| compound | symmetry | functional | density of states within about 0.2 eV of the Fermi level [states/eV per atom] | shear modulus (Hill average) [GPa] | Young's modulus (Hill average) [GPa] | Poisson's ratio (Hill average) | longitudinal speed of sound in a polycrystal [km/s] | transverse speed of sound in a polycrystal [km/s] |
|---|---|---|---|---|---|---|---|---|
| Ta5Pb | Cmmm | HSE | 0.475 | 77.84 | 205.7 | 0.321 | 4.246 | 2.179 |